Crystal; Symmetry; Case; Method; Electronic DOS in a window of about ±0.2 eV centered on the Fermi energy [states/eV per atom]
AlYSi(10-10) slab; P-62m; 18.1 Å thick film; rMS-RPBEl; 0.477